DFT results

[PBEsol] Al₅C₃N [P6₃mc], (101̄0) biaxial strain, ε = +1.5%: total energy per atom referenced to zero strain = 5.634 meV/atom, mean in-plane stress σ∥ (positive = tensile) = 5.206 GPa
[PBEsol] PbGe₂Te₃ [Cm], (001) biaxial strain, ε = -1%: total energy per atom referenced to zero strain = 0.913 meV/atom, mean in-plane stress σ∥ (positive = tensile) = -0.403 GPa
[MACE-MPA-0 (machine-learned potential)] ordered Mg₀.₄Hg₀.₄Zn₀.₂S [R3m], -2.25% (112̄0) biaxial strain, out-of-plane dimension fixed: total energy per atom referenced to zero strain = 9.910 meV/atom, mean in-plane stress σ∥ (positive = tensile) = -3.046 GPa
[r2SCAN] hexagonal-diamond germanium [P6₃/mmc], +2% uniaxial strain parallel to [11̄00]: total energy per atom referenced to zero strain = 3.814 meV/atom, uniaxial tensile stress (negative in compression) = 2.682 GPa